Calculated properties

When W$_{2}$RhIr (Pmm2, #25) is calculated with Meep, on r2SCAN, the contrast for dense lines and spaces on the mask is 91.5 % and the mask's best-focus shift between two pitches is 10.5 nm.
When ordered Ta$_{0.5}$Nb$_{0.5}$O (R-3m, #166) is calculated with DFT (r2SCAN), the density ρ is 10.18 g cm⁻³, the energy relative to competing phases is 7 meV atom⁻¹, the cohesive energy E$_{c}$ is 7.21 eV/atom and the DOS at E$_{F}$ is 0.31 per eV per atom.
When Li$_{2}$Zn$_{2}$InGaP$_{4}$ (Pmm2, #25) is calculated with hybrid DFT (HSE06), the calculated bandgap is 1.8 eV.
We ran DFT (r2SCAN) on the (110) face of CaSb$_{2}$O$_{4}$ (P4$_{2}$/mbc, #135) and found that its surface formation energy is 0.4 J/m^2.
We ran DFT (r2SCAN) on DyGa (Cmcm, #63) (remark: 4f moments left out) and found that its magnetic moment is 0.1 Bohr magnetons per atom.
When the (31-1) face of Mo$_{4}$C$_{3}$ (C2/m, #12) is calculated with DFT (LDA), the work function is 4.6 eV.
We ran r2SCAN+rVV10 on Ca$_{8}$YBiS$_{4}$F$_{14}$ (P4mm, #99) and found that its density ρ is 3.78 g cm⁻³, its energy relative to competing phases is 30 meV atom⁻¹ and its cohesive energy E$_{c}$ is 5.38 eV/atom.
When the (0001) face of Ta$_{4}$C$_{3}$P (P6$_{3}$/mmc, #194) is calculated with r2SCAN+rVV10, the work function is 5.5 eV.
We ran DFT (r2SCAN) on alpha-tungsten silicide and found that its r.m.s. velocity on the Fermi surface is 7.77 10⁵ m/s, its plasma energy along the a direction is 2.62 eV, its ω$_{p}$,b is 2.62 eV and its plasma frequency ω$_{p}$ along c is 2.95 eV.
We ran DFT (r2SCAN) on the (11-20) face of Os$_{4}$AlSi$_{3}$ (R3, #146) and found that its surface formation energy is 2.6 J/m^2.
We ran r2SCAN+rVV10 on CsGaCl$_{3}$ (Fm-3m, #225) and found that its elastic shear modulus is 13 GPa and its E-modulus is 33 GPa.
When Ba$_{2}$CaAl$_{2}$O$_{6}$ (R-3m, #166) is calculated with DFT (r2SCAN), the elastic shear modulus is 57 GPa and the E-modulus is 144 GPa.
We ran DFT-PBEsol on the (011) face of iron diantimonide (FeSb$_{2}$) (Pnnm, #58) (no spin) and found that its surface formation energy is 1.2 J/m^2.
When NaInSb$_{4}$ (C2, #5) is calculated with r2SCAN+rVV10, the density ρ is 5.48 g cm⁻³ and the cohesive energy E$_{c}$ is 2.67 eV/atom.
When Fe$_{3}$Co$_{2}$Ir$_{3}$ (P4/mmm, #123) is calculated with DFT (r2SCAN), the bulk modulus is 248 GPa.
We ran r2SCAN, harmonic on Zn$_{7}$Ga$_{24}$O$_{4}$N$_{26}$ (Imm2, #44) and found that its softest optical mode frequency at the Γ point (r2SCAN, negative for an unstable mode) is 48 cm-1, its max. phonon frequency at q = 0 (r2SCAN, without NAC) is 795 cm-1, its lowest cell-doubling phonon frequency (r2SCAN, negative if imaginary) is 4 cm-1, its r²SCAN minimum phonon frequency (negative if imaginary, otherwise set to 0) is 0 cm-1, its highest lattice vibrational frequency from the r2SCAN meta-GGA is 800 cm-1 and its ⟨ω$_{ph}$⟩ (r2SCAN) is 397 cm-1.
We ran hybrid DFT (HSE06) on Li$_{2}$Ti$_{3}$Pt$_{2}$AuAl$_{3}$ (Imm2, #44) and found that its formation energy is -0.8 eV/atom.
When the (010) face of CsSnBi (Cmc2$_{1}$, #36) is calculated with DFT (r2SCAN), the surface formation energy is 0.1 J/m^2.
When Ti$_{2}$TaVC$_{4}$ (P6$_{3}$/mmc, #194) is calculated with DFT-PBEsol, the density ρ is 7.92 g cm⁻³, the energy relative to competing phases is 29 meV atom⁻¹ and the DOS at E$_{F}$ is 0.10 per eV per atom.
When Cs7Pb7O9(BO3) (R3) is calculated with DFT (r2SCAN), the volume per atom is 27 Å3/atom.
We ran DFT (r2SCAN) on HoRuAsO (P4/nmm) and found that its formation energy is -2.1 eV/atom.
We ran r2SCAN+rVV10 on In$_{2}$AsTe (R-3m, #166) and found that its formation energy is -0.3 eV/atom.
When NaGeSi$_{2}$As$_{3}$ (P6$_{3}$, #173) is calculated with DFT (r2SCAN), the ion-clamped dielectric constant is 16.84, the lowest zone-center optical phonon frequency is 56 cm-1, the frequency of the highest optical mode at the Γ point (LO–TO splitting included) is 425 cm-1 and the average polar-mode frequency ⟨ω⟩ is 99 cm-1.
When aluminium orthovanadate (AlVO$_{4}$) (P-1, #2) is calculated with DFT (r2SCAN), the formation energy is -2.9 eV/atom.